Compound, Symmetry, Case, Theory, Result
rhombohedral MgAu₄CuAl₂ (10-10), R-3m, 3.9 Å film, HSE06, computed energy band gap 0.00 eV
trigonal NbMo₃Se₆Te₂, P3m1, "neutral missing Mo atom (v_{Mo}) (site 2 of 3), 36-atom cell", HSE06, mean density of states in a window of roughly ±0.4 eV centred on E_F 0.339 states/eV per atom